{"formula": "ordered Hf0.5Ti2.5Si2", "sg": "P4/m, #83", "xc": "GGA-PBEsol", "DOS within ~0.4 eV of E_F [states/eV per atom]": 0.737, "enthalpy of mixing ΔH_mix from the P4/mbm end members Hf3Si2 and Ti3Si2 [meV/atom]": 16.85}
{"formula": "Fe7Co5Pd2", "sg": "P4/mmm, #123", "case": "cobalt-site iridium (Ir_Co) (13-fold site), 10% Ir doping", "xc": "r2SCAN meta-GGA", "DOS within ~0.4 eV of E_F [states/eV per atom]": 0.537, "spin polarisation in the vicinity of the Fermi level [%]": -56.06, "net μ_spin per cell [μB]": 60.33, "maximum local spin moment [μB]": 3.217}
{"formula": "MgYSn2", "sg": "I-42m, #121", "case": "neutral tin vacancy defect (v_Sn) (10-fold site), 32 atoms per supercell", "xc": "DFT-LDA", "DOS within ~0.4 eV of E_F [states/eV per atom]": 0.381}
{"formula": "Cu2SiTe4", "sg": "I-42m", "xc": "r2SCAN meta-GGA", "DOS within ~0.4 eV of E_F [states/eV per atom]": 0.597}
{"formula": "TaSn3Te4S2Se2", "sg": "Pm, #6", "xc": "mTASK", "DOS within ~0.4 eV of E_F [states/eV per atom]": 0.222}
{"formula": "BaSr2InO", "sg": "P4/mmm, #123", "case": "neutral strontium vacancy defect (v_Sr), 30 atoms per supercell", "xc": "r2SCAN meta-GGA", "DOS within ~0.4 eV of E_F [states/eV per atom]": 0.669}
{"formula": "AgCu4Sn", "sg": "F-43m, #216", "xc": "MS-B86bl", "DOS within ~0.4 eV of E_F [states/eV per atom]": 0.366}
{"formula": "Ti2V2W3", "sg": "R-3m, #166", "xc": "r2SCAN+rVV10", "DOS within ~0.4 eV of E_F [states/eV per atom]": 1.251}
{"formula": "Ag5CuAu", "sg": "P2/m", "xc": "SCAN+rVV10", "DOS within ~0.4 eV of E_F [states/eV per atom]": 0.252}
{"formula": "NbPt3", "sg": "I4/mmm, #139", "case": "platinum-site palladium (Pd_Pt) (site 1 of 2), 6.67% Pd doping", "xc": "r2SCAN+SOC", "DOS within ~0.4 eV of E_F [states/eV per atom]": 0.512}
{"formula": "Nb2Mn3Ge", "sg": "P63/mmc, #194", "xc": "GGA-PBEsol", "DOS within ~0.4 eV of E_F [states/eV per atom]": 1.071, "spin polarisation in the vicinity of the Fermi level [%]": 46.29, "G_VRH [GPa]": 97.36, "Hill-averaged Young's modulus [GPa]": 256.0, "elastic tensor component C11 [GPa]": 357.9, "elastic tensor component C12 [GPa]": 178.7}
{"formula": "TlCoF6", "sg": "R-3, #148", "xc": "vdW-DF-C09", "DOS within ~0.4 eV of E_F [states/eV per atom]": 0.550, "spin polarisation in the vicinity of the Fermi level [%]": -80.54, "maximum local spin moment [μB]": 2.997}
{"formula": "Ti4SiCN", "sg": "Cmc21, #36", "xc": "DFT-LDA", "DOS within ~0.4 eV of E_F [states/eV per atom]": 0.450, "enthalpy of mixing ΔH_mix from the Cmcm end members Ti4SiN2 and Ti4SiC2 [meV/atom]": -14.94}
{"formula": "LiMnAs", "sg": "P4/nmm, #129", "case": "neutral manganese-on-lithium antisite (Mn_Li), 24 atoms per supercell", "xc": "DFT-LDA", "DOS within ~0.4 eV of E_F [states/eV per atom]": 0.448, "spin polarisation in the vicinity of the Fermi level [%]": -17.98, "net μ_spin per cell [μB]": 4.049, "maximum local spin moment [μB]": 3.543}
{"formula": "Cu2SiSe3", "sg": "Imm2, #44", "case": "neutral selenium-on-copper antisite (Se_Cu), 30 atoms per supercell", "xc": "HSEsol", "DOS within ~0.4 eV of E_F [states/eV per atom]": 0.205}
{"formula": "SrNiGa3", "sg": "I4mm, #107", "case": "gallium-site silicon (Si_Ga) (6-fold site), 16.7% Si doping", "xc": "MS0", "DOS within ~0.4 eV of E_F [states/eV per atom]": 0.447}